When a neutral gallium vacancy defect (Vac$_{\mathrm{Ga}}$) (site 1 of 2) in In$_3$Ga$_2$AlN$_6$ (space group Cm, #8) (pure-element reservoirs, 36-atom supercell) is calculated with MACE-MPA-0 (machine-learned potential), the formation energy is 6.21 eV.